Calculated properties

| compound | space group | functional | 4d-projected electron count per Zr site in the occupied bands | centroid of the occupied Zr 4d PDOS (E$_{F}$ = 0) [eV] | 4d-projected electron count per Nb site in the occupied bands | centroid of the occupied Nb 4d PDOS (E$_{F}$ = 0) [eV] | 4d-projected electron count per Mo site in the occupied bands | centroid of the occupied Mo 4d PDOS (E$_{F}$ = 0) [eV] |
|---|---|---|---|---|---|---|---|---|
| ZrNbMo$_{2}$ | P4/mmm, #123 | r²SCAN | 3.0 | -1.65 | 4.2 | -2.00 | 5.3 | -1.69 |